DFT results

Q: What does PBEsol ΔSCF on r²SCAN+rVV10 geometries give for a C atom (bonded to 3 H and N; one of 2 alike) of intact adsorbed AlH3(NEtMe2) on SiO2(101) (α-cristobalite, single SiOH: 4.9 nm⁻²) (surface concentration Γ = 0.61 nm⁻²) (remark: not checked against measurements)?
A: The core-level C 1s binding-energy shift (relative to C bonded to 3 H and N in gaseous AlH3(NEtMe2)) is -0.36 eV.